* Mo0.75W0.25S2 on PtTeSe: HSE06 with r2SCAN's spin-orbit shift theoretical band gap E_g of PtTeSe 1.13 eV, theoretical band gap E_g of Mo0.75W0.25S2 2.06 eV
* monolayer WSSe (Se side down) on Mo(110): r2SCAN+rVV10 energy per unit area to separate the interface into unrelaxed slabs 1.38 J m-2, interlayer distance 2.53 angstrom, contact work function 4.68 eV, vacuum level shift on adding the 2D layer 0.169 eV
* Ge(100)/Ca2ZnN2(001) interface: r2SCAN+rVV10 work of separation 0.844 J m-2, shortest interatomic distance across the interface 1.85 angstrom, interface dipole Δ 2.55 eV
* Sb gate on a-ZrO2: DFT-r2SCAN (remark: a learned potential made the glass) separated-electrode WF 4.34 eV, work per unit area to separate the interface without relaxation 0.275 J m-2
* La2PBr2 homobilayer: r2SCAN+rVV10 (remark: this method failed a lab check: normal stiffness) normal stiffness 33.4 GPa/nm
* β-Al0.25Ga1.75O3/β-Al1.25In0.5Ga0.25O3 heterostructure, coherently strained to (−201)-oriented β-Ga2O3: a dielectric-dependent hybrid + SOC conduction band offset E_c(β-Al1.25In0.5Ga0.25O3) − E_c(β-Al0.25Ga1.75O3) 0.459 eV, theoretical band gap E_g of β-Al0.25Ga1.75O3 5.25 eV, theoretical band gap E_g of β-Al1.25In0.5Ga0.25O3 5.59 eV
* Co2B(101)/YSi(001) interface: r2SCAN+rVV10 work of separation 3.01 J m-2, shortest interatomic distance across the interface 2.12 angstrom, Φ(Co2B) − Φ(YSi) 1.30 eV
* SrBi2O4(100) on top of NdAlO3(10-14), fit 2: r2SCAN+rVV10 with HSE06 band edges (remark: 4f levels left out) valence band offset E_v(SrBi2O4) − E_v(NdAlO3) 1.65 eV, conduction band offset E_c(SrBi2O4) − E_c(NdAlO3) -0.491 eV
* GaP(100)/ZnP2(001) interface, fit 2: r2SCAN+rVV10 shortest interatomic distance across the interface 2.19 angstrom
* BaSi–Si(110) interface: DFT-r2SCAN interface energy 0.774 J m-2
* chalcopyrite BeGeAs2: r2SCAN+rVV10 ΔE_f -0.2 eV per atom
* Fm-3m ZrO2(111) on Fm-3m Li2O(111): r2SCAN+rVV10 work of separation 0.665 J m-2, shortest interatomic distance across the interface 1.94 angstrom, interface dipole Δ 2.68 eV